Calculated properties

At the SCAN+rVV10 level, LaYTe2O2 [No. 41] (remark: doubtful: it includes the strain energy of another functional's geometry) shows an energy of mixing ΔE_mix (reference states: LaTeO and YTeO, both in space group Cmce) of 11.43 meV atom⁻¹.

According to HSE06 hybrid DFT, Zn replacing Sn in CaIrGaSn [No. 36] (site fraction 1/8) has a DOS near E_F (about ±0.4 eV) of 0.369 states/eV per atom.